DFT results

Within DD-PBE0 on HSE06 geometries, the complex formed by an O vacancy and Zr-site Ti in monoclinic ZrO$_2$ (#14) (charge -1, spin 1/2, on the O site with 3 Zr at a mean 2.09 Å, about C1 symmetry, nucleus: O with 2 Zr at 2.03 to 2.12 Å and 1 Ti at 2.04 Å, 2.04 Å from the atom with the most spin) is found to have a ¹⁷O A$_{iso}$ of 6.05 MHz, an axial component of the ¹⁷O hyperfine tensor, (A∥ − A$_{iso}$)/2 of -1.22 MHz and a ∫(ρ↑ − ρ↓) dV over the atom's Voronoi cell of 0.012 electrons.
An O atom (bonded to 3 In and 1 Ga; 3.72 Å from the defect) at interstitial H (charge +1; as a hydroxyl; nearest metals In at 2.5 Å, In at 2.7 Å, Ga at 2.7 Å, In at 2.7 Å and In at 2.9 Å) in amorphous InGaO_x (In/Ga = 2/1) was studied in r2SCAN (remark: such values missed their lab check; a learned potential made the glass), where its C_Q(¹⁷O) equals -2.63 MHz and its EFG tensor asymmetry equals 0.31.
Within r2SCAN, an In atom (bonded to 5 O; 3.63 Å from the defect) at an O vacancy with one H 2.3 Å away (charge -1; as H on metal; the missing O was bonded to 2 In and 2 Zn; the metals nearest to the vacant site are Zn at 1.6 Å, In at 1.8 Å, Zn at 1.9 Å, In at 2.3 Å and Ga at 3.4 Å) in amorphous InGaZnO4 (cooled at 270 K/ps) (remark: such values missed their lab check, which had only other elements; a learned potential made the glass; it may ionize in a larger cell; metals trap two of the electrons, and in HSE06 such forms are almost never as stable as charge +1) is found to have an indium-115 quadrupolar coupling C_Q of -233 MHz and an EFG tensor asymmetry of 0.68.
A free-standing 0.64 nm thick (110) film of HfN (Fm-3m) (4 atomic layers, in a competing nonmagnetic state) was studied in RPBE on rescaled r²SCAN geometries (remark: functionals differ widely on its moments), where its total energy per 8-atom cell referenced to the spin configuration whose moments reach 0.34 μB and add up to 0.7 μB equals 0.058 eV.
An O atom (neighbours Ga at 1.83 Å (which has 4 O), In at 2.06 Å (5 O), In at 2.26 Å (5 O); 3.36 Å from the defect) at an O vacancy with one H 3.7 Å away (charge -1; as H on metal; the missing O was bonded to 1 In and 2 Ga; the metals nearest to the vacant site are In at 1.5 Å, In at 2.0 Å, In at 2.4 Å, In at 3.3 Å and Ga at 3.3 Å) in amorphous In-Ga oxide (In:Ga = 1:1) was studied in r2SCAN (remark: not checked against measurements; a learned potential made the glass; it may ionize in a larger cell; metals trap two of the electrons, and in HSE06 such forms are almost never as stable as charge +1; without the cell's charged background, about 0.2 eV higher per unit of positive charge; with the core hole its sign may differ), where its O 1s XPS binding energy shift (initial-state approximation) referenced to the mean of all O sites in the defect-free film equals -0.35 eV and its defect-induced initial-state shift in the O 1s binding energy of the same atom equals -0.45 eV.
Within DD-r²SCAN, Zn on Ti's site in anatase TiO2 (I41/amd) (net spin 2 μB at charge +2 and 1 μB at charge +1) (remark: the same atoms are lower as another defect) is found to have a mass-weighted structural difference ΔQ = (Σ m$_i$ ΔR_i²)^½ between charge states +2 and +1 of 2.30 amu^½ Å and a ΔR$_{max}$ between charge states +2 and +1 of 0.17 Å.
Within r2SCAN, TaN (#187) (WC-type structure, in tension along [2-1-13], other stresses relaxed) is found to have a tensile modulus at low strain of 616 GPa.
Al-site Pt in α-Al$_2$O$_3$ (charge 0, spin 1/2, about C1 symmetry, nucleus: O with 3 Al at 1.84 to 1.99 Å and 1 Pt at 2.00 Å, 2.0 Å from the atom with the most spin, mean of 2 alike) was studied in PBEsol on HSE06 geometries, where its ¹⁷O A$_{iso}$ equals -10.2 MHz, its axial component of the ¹⁷O hyperfine tensor, (A∥ − A$_{iso}$)/2 equals -3.20 MHz, its C$_Q$(¹⁷O) equals -5.02 MHz and its ∫(ρ↑ − ρ↓) dV over the atom's Voronoi cell equals 0.017 electrons.
Cd on Ga's site next to Cd on Ga's site in wurtzite GaN (P63mc) (charge -1, spin 1/2, about Cs symmetry, nucleus: Cd with 4 N at 2.15 to 2.19 Å, part of the defect, 2.19 Å from the atom with the most spin, the lower in isotropic coupling's size of 2 such) was studied in DD-PBE0 on HSE06 geometries, where its ∫(ρ↑ − ρ↓) dV over the atom's Voronoi cell equals 0.032 electrons.
Within r²SCAN+rVV10, one H2O molecule in amorphous GeS2 (at one cell's lowest site, centred 2.49 Å from the nearest atom of the undisturbed glass, closest contact O to Ge 1.94 Å, at rest) (remark: a learned potential made the glass) is found to have a rigid-host harmonic frequency ω of guest mode 7 (in descending order of frequency) of 410 1/cm, a rigid-host harmonic frequency ω of guest mode 8 (in descending order of frequency) of 260 1/cm and a rigid-host harmonic frequency ω of guest mode 9 (in descending order of frequency) of 150 1/cm.
the Langmuir–Hinshelwood step CH$_3$OH* + Br* → CH$_3$O* + HBr* on the (321) surface of Mo precovered with 6.3 Br per nm² (1.11 nm² cell) was studied in optB88-vdW//rev-vdW-DF2 (remark: not checked against measurements), where its Δ$_r$E for separately adsorbed species equals 0.62 eV.
Within r²SCAN+rVV10, PbTiO$_3$ with the perovskite structure ((111) film at -2% biaxial strain, space group P1, pseudocubic axes a ≤ b ≤ c) (remark: not checked against measurements; functionals give different space groups; one mode may be slightly unstable) is found to have a lattice parameter a of 3.915 Å, a lattice parameter b of 3.922 Å, a length of lattice vector c of 3.981 Å, a cell volume divided by the number of formula units of 61.10 Å^3, a ⟨B–X–B⟩ angle (B = octahedral cation, X = bridging anion) of 168.4 ° and a maximum deviation of the cell angles from 90° of 1.3 °.
the reaction Ru(dmbd)(CO)3* → Ru(CO)3* + dmbd* on Al/Ru-terminated RuAl(110) (dmbd: 2,3-dimethylbutadiene) was studied in r²SCAN+rVV10//rev-vdW-DF2 (remark: the same calculation in rev-vdW-DF2 missed its lab check; only an estimate, as no saddle converged; the slab's lower magnetic state isn't used), where its E$_{TS}$ − E$_{IS}$, with the adsorbed reactant as initial state equals 1.41 eV and its E$_{TS}$ − E(gas-phase reactant) equals -2.18 eV.
Within HSE06 on r²SCAN geometries, an O atom (bonded to 3 Ga; 2.28 Å from the defect) at an O vacancy (charge +2; the missing O was bonded to 2 Ga and 2 Zn; nearest metals Ga at 2.1 Å, Zn at 2.2 Å, Ga at 2.4 Å, Ga at 3.5 Å and Zn at 3.5 Å) in amorphous GaZnO_x (Ga/Zn = 2/1) (remark: such values missed their lab check; a learned potential made the glass; includes a lasting rearrangement of the glass) is found to have a C_Q(¹⁷O) of 4.38 MHz.
a single Hf adatom at an A step (with a square microfacet) of Pd(111) was studied in transition-state theory on PBEsol (remark: the same calculation in r2SCAN+rVV10 missed its lab check on barriers; the adatom is metastable, as it's lower once it enters or rearranges the surface), where its per-path rate constant for interlayer hopping down the step at 25 °C equals 2e-11 s⁻¹, its per-path rate constant for interlayer hopping down the step at 100 °C equals 8.3e-07 s⁻¹, its per-path rate constant for interlayer hopping down the step at 250 °C equals 0.15 s⁻¹ and its per-path rate constant for interlayer hopping down the step at 400 °C equals 130 s⁻¹.
Within r2SCAN, one impact of a neutral 25 eV Ar atom on Si(111) bearing one H on each top Si atom, 5.2 per nm² of these then exchanged for F (incident along the normal, aimed at a point 0.1 Å from the highest Si atom, on a line that passes 0.10 Å from H 1.5 Å above the top and 0.10 Å from Si at the top, slab at 0 K, at the moment of the greatest force on the projectile) (remark: not checked against measurements; one trajectory, not a mean) is found to have a potential energy U, with U = 0 for the slab at rest and the projectile infinitely far away of 7.43 eV.